First-principles data

Calculations on AuBi₃O₆ [P2/m, monoclinic] with r2SCAN meta-GGA yield a conduction-band effective mass of 1.07 m0.
With EV93, we obtain for CClN [Imm2, orthorhombic] a conduction-band effective mass of 1.26 m0.